Simulation summary

When neutral antisite S on the Se sublattice (S(Se)) (site 1 of 2) in Pb4 S1 Se3 [Pmmm, orthorhombic] (32-atom cell, μi = μi(pure element)) is calculated with DFT (PBEsol), the E_form is -0.04 eV.
We ran DFT (r2SCAN) on a neutral Al vacancy in wurtzite AlN [P63mc] (48-atom cell, Al-rich) and found that its E_form is 9.58 eV.
When a neutral In-on-Sc antisite in YSc2In2N5 [C2/m] (30-atom cell, from the pure elements) is calculated with DFT (r2SCAN), the E_form is 4.47 eV.
When a neutral N monovacancy (V(N)) (site 1 of 6) in Al1 In7 N8 [Cm, monoclinic] (32-atom cell, μi = μi(pure element)) is calculated with r2SCAN+D3(BJ) (remark: doubtful: it includes the strain energy of another functional's geometry), the E_form is 2.35 eV.
We ran rev-vdW-DF2 on a neutral Te monovacancy (V(Te)) (4-fold site) in a sheet of lanthanum tritelluride (tellurium-rich, 32 atoms/cell) (remark: doubtful: it includes the strain energy of another functional's geometry) and found that its E_form is 0.98 eV.
When a neutral S vacancy (next to 2 Ge and 1 Sn) in SnGeSSe [Pm] (32-atom cell, from the pure elements) is calculated with rVV10, the E_form is 2.36 eV.
When neutral antisite Ga on the Sb sublattice (Ga(Sb)) (next to 3 Ga and 1 In) in Ga1 In1 Sb2 [P1, triclinic] (36-atom cell, μi = μi(pure element)) is calculated with DFT (r2SCAN) (remark: doubtful), the E_form is 1.28 eV.
We ran MACE-MPA-0 (machine-learned potential) on neutral antisite Pb on the Cd sublattice (Pb(Cd)) in Cd1 Pb1 Te2 [R-3m, rhombohedral] (28-atom cell, μi = μi(pure element)) and found that its E_form is -0.11 eV.
We ran TPSS on the neutral Cu self-interstitial (Cuᵢ) in Cu4 Rb1 S3 [P4/mmm, tetragonal] (32-atom cell, μi = μi(pure element)) (remark: doubtful: it includes the strain energy of another functional's geometry) and found that its E_form is 0.66 eV.
We ran DFT (PBEsol) on the neutral Si self-interstitial (Siᵢ) in Ge1 Mg4 O8 Si1 [P3m1, trigonal] (28-atom cell, μi = μi(pure element)) and found that its E_form is 3.23 eV.
When a neutral Si vacancy (next to 3 Si and 1 Sn) in SnGeSi [P3m1] (24-atom cell, from the pure elements) is calculated with DFT-LDA, the E_form is 1.62 eV.
When a neutral Cu monovacancy (V(Cu)) in Cu3 Sn1 [P6₃/mmc, hexagonal] (copper-rich, 24 atoms/cell) is calculated with DFT-LDA (remark: doubtful: it includes the strain energy of another functional's geometry), the E_form is 0.56 eV.
We ran MACE-MPA-0+D3(BJ) (machine-learned potential) on neutral antisite As on the Ga sublattice (As(Ga)) in As3 Ga1 In3 P1 [R3m, rhombohedral] (32-atom cell, μi = μi(pure element)) and found that its E_form is 1.46 eV.
When a neutral Ag monovacancy (V(Ag)) in silver nitrate [R3c, rhombohedral] (40-atom cell, μi = μi(pure element)) is calculated with DFT (PBE), the E_form is 0.49 eV.
We ran SevenNet-l3i5+D3(BJ) (machine-learned potential) on a neutral O vacancy (next to 1 Nb) in Pb2ScNbO6 [Amm2] (30-atom cell, from the pure elements) and found that its E_form is 4.71 eV.
We ran r2SCAN+rVV10 on neutral antisite Sc on the In sublattice (Sc(In)) in In1 N2 Sc1 [C2/m, monoclinic] (32-atom cell, μi = μi(pure element)) (remark: doubtful: it includes the strain energy of another functional's geometry) and found that its E_form is -4.57 eV.
We ran DFT-LDA on neutral O at an interstitial site (Oᵢ) in N2 Ti1 Zr1 [P4/mmm, tetragonal] (32-atom cell, μi = μi(pure element)) (remark: doubtful: it includes the strain energy of another functional's geometry) and found that its E_form is -1.18 eV.
We ran r2SCAN+rVV10 on neutral antisite Ge on the Se sublattice (Ge(Se)) in a sheet of Ge4 S2 Se1 Te1 (32-atom cell, μi = μi(pure element)) (remark: doubtful: it includes the strain energy of another functional's geometry) and found that its E_form is 1.99 eV.
We ran DFT (PBEsol) on neutral antisite Se on the S sublattice (Se(S)) (site 1 of 3) in a sheet of S3 Se1 Sn2 (36-atom cell, μi = μi(pure element)) and found that its E_form is 0.17 eV.
We ran DFT (r2SCAN) on neutral Li at an interstitial site (Liᵢ) in Si3 Sn1 [P-4m2, tetragonal] (+1.6% biaxial (001) strain, 32-atom supercell, Si-rich conditions) and found that its E_form is 0.01 eV.
When neutral antisite Al on the Ti sublattice (Al(Ti)) (site 3 of 3) in Al8 Ti3 W1 [Amm2, orthorhombic] (36-atom cell, μi = μi(pure element)) is calculated with DFT-LDA (remark: doubtful: it includes the strain energy of another functional's geometry), the E_form is 1.46 eV.
When a neutral Ta monovacancy (V(Ta)) in Nb1 O5 Ta1 [Cm, monoclinic] (28-atom cell, μi = μi(pure element)) is calculated with DFT (PBE) (remark: doubtful), the E_form is 17.57 eV.
We ran PET-OMat-S+D3(BJ) (machine-learned potential) on a neutral Te monovacancy (V(Te)) in Ge1 Li2 O6 Te1 [R3, rhombohedral] (40-atom cell, μi = μi(pure element)) and found that its E_form is 12.15 eV.
When a neutral In monovacancy (V(In)) (site 1 of 7) in Al1 As6 In7 Sb2 [Pm, monoclinic] (32-atom cell, μi = μi(pure element)) is calculated with DFT (PBEsol), the E_form is 2.92 eV.